First-principles data

V4N3 (Fmmm) was studied in GGA-PBEsol, where its DOS within ~0.4 eV of E_F equals 0.658 states/eV per atom.

tetragonal HfNbO4 (P-42_1m) was studied in MS-B86bl, where its DOS within ~0.4 eV of E_F equals 0.561 states/eV per atom.

Selenium-site chlorine (next to 1 Ir and 2 Sn) in monoclinic IrSe4Sn (C2/m) (sublattice concentration 1/24) was studied in HISS, where its DOS within ~0.4 eV of E_F equals 0.405 states/eV per atom.

Within GGA-PBEsol, HfPtSi (P21/m) is found to have a DOS within ~0.4 eV of E_F of 0.279 states/eV per atom.

cubic Ba2LaO6Rh (Fm-3m) was studied in r2SCAN meta-GGA, where its DOS within ~0.4 eV of E_F equals 0.321 states/eV per atom, its spin polarization around the Fermi energy equals -95.97 % and its largest single-site spin moment (m_max) equals 1.060 μ_B.

Fluorine-site oxygen in rhombohedral F6MoSr (R-3) (4.17% O-doped) was studied in r2SCAN meta-GGA (remark: doubtful: the cells may differ in a second way, such as a distortion that only some of them made, so their differences needn't come from the stated change), where its DOS within ~0.4 eV of E_F equals 0.165 states/eV per atom.

rhombohedral Cu2GaRuSc4 (R-3m) was studied in r2SCAN+SOC, where its DOS within ~0.4 eV of E_F equals 0.555 states/eV per atom.

Within vdW-DF-cx, BaLaPd2As2 (P-3m1) is found to have a DOS within ~0.4 eV of E_F of 0.371 states/eV per atom.

Within r2SCAN meta-GGA, the neutral niobium vacancy (next to 12 Co and 4 Nb) in trigonal Co8Nb3Ta (P3m1) (36-atom simulation cell) is found to have a DOS within ~0.4 eV of E_F of 1.121 states/eV per atom, a spin polarization around the Fermi energy of -20.08 %, a total spin magnetic moment of the cell of 42.01 μ_B and a largest single-site spin moment (m_max) of 1.794 μ_B.

Within r2SCAN+D3(BJ)-ATM, tantalum-site iridium in D022 Al3Ta (sublattice concentration 1/9) is found to have a DOS within ~0.4 eV of E_F of 0.202 states/eV per atom.

Within r2SCAN meta-GGA, aluminum-site cadmium (site 1 of 2) in monoclinic AlAsGa3N3 (Cm) (sublattice concentration 1/4) is found to have a DOS within ~0.4 eV of E_F of 0.048 states/eV per atom.

Tellurium-site selenium in tetragonal SbSc5Te4 (I4/m) (sublattice concentration 1/12) was studied in DFT-LDA, where its DOS within ~0.4 eV of E_F equals 0.699 states/eV per atom.

hexagonal Al2Fe3Ge (P6_3/mmc) was studied in DFT-LDA, where its DOS within ~0.4 eV of E_F equals 0.649 states/eV per atom, its spin polarization around the Fermi energy equals -46.44 % and its largest single-site spin moment (m_max) equals 1.685 μ_B.

Within GGA-PBEsol, ScCu2O4 (I41/a) is found to have a DOS within ~0.4 eV of E_F of 0.413 states/eV per atom, a spin polarization around the Fermi energy of 27.72 % and a largest single-site spin moment (m_max) of 0.227 μ_B.

Within vdW-DF-cx, molybdenum-site rhenium in hexagonal Mo2S8WZr (P-6m2) (sublattice concentration 1/6) is found to have a DOS within ~0.4 eV of E_F of 0.269 states/eV per atom.

Within r2SCAN+rVV10, orthorhombic Al7Cu4NiO16 (Cmm2) (near configuration) (remark: doubtful) is found to have a DOS within ~0.4 eV of E_F of 0.270 states/eV per atom, a spin polarization around the Fermi energy of -97.53 %, a total spin magnetic moment of the cell of 6 μ_B and a largest single-site spin moment (m_max) of 0.670 μ_B.